Calculated properties

a-InGaZnO4 model prepared by cooling at 270 K/ps, In atom (with a share of the trapped electrons; neighbours O at 2.19, 2.21, 2.22, 2.34 and 2.52 Å; nearest metal In at 2.66 Å; 4.64 Å from the defect) at an O vacancy holding one H (charge -1; as H on metal; the missing O was bonded to 1 In, 1 Ga and 1 Zn; nearest metals Zn at 1.5 Å, Ga at 2.0 Å, In at 2.8 Å, In at 3.2 Å and Ga at 3.3 Å); r²SCAN ΔSCF (remark: not checked against measurements; a learned potential made the glass; it may ionize in a larger cell; metals trap two of the electrons, and in HSE06 such forms are almost never as stable as charge +1; without the cell's charged background, about 0.2 eV higher per unit of positive charge); XPS chemical shift ΔEb of the In 3d level relative to its mean in the defect-free film -0.44 eV
amorphous In-Ga-Zn oxide (In:Ga:Zn = 10:1:1), In atom (with a share of the trapped electrons; neighbours O at 2.07, 2.08 and 2.20 Å; nearest metal Zn at 3.06 Å; 2.7 Å from the defect) at interstitial H (charge -1; as a hydroxyl; nearest metals In at 2.6 Å, In at 2.6 Å, In at 2.6 Å, In at 2.7 Å and In at 3.4 Å); HSE06 ΔSCF on r²SCAN geometries (remark: not checked against measurements; a learned potential made the glass; it may ionize in a larger cell; metals trap two of the electrons, and in HSE06 such forms are almost never as stable as charge +1; without the cell's charged background, about 0.2 eV higher per unit of positive charge); XPS chemical shift ΔEb of the In 3d level relative to its mean in the defect-free film -0.90 eV
c-In2O3, Au atom occupying an In lattice site, charge 0, on the In site with 6 O at 2.13 to 2.23 Å, atom: In with 6 O at 2.05 to 2.25 Å, 3.9 Å from the defect; HSE06 ΔSCF on r²SCAN geometries (remark: such values missed their lab check, which had only other elements); In 3d binding energy shift with respect to the corresponding site in the pristine bulk -0.21 eV; ΔEB(In 3d) relative to the perfect-crystal In site average -0.19 eV
amorphous InGaO_x (In/Ga = 3/1), In atom (with a share of the trapped electrons; neighbours O at 2.11, 2.15, 2.16, 2.25 and 2.35 Å; nearest metal In at 2.72 Å; 3.14 Å from the defect) at interstitial H (charge -1; as a hydroxyl; nearest metals In at 2.6 Å, In at 2.6 Å, In at 2.6 Å, In at 2.8 Å and In at 3.1 Å); HSE06 ΔSCF on r²SCAN geometries (remark: not checked against measurements; a learned potential made the glass; it may ionize in a larger cell; metals trap two of the electrons, and in HSE06 such forms are almost never as stable as charge +1; includes a lasting rearrangement of the glass; without the cell's charged background, about 0.2 eV higher per unit of positive charge); XPS chemical shift ΔEb of the In 3d level relative to its mean in the defect-free film -1.05 eV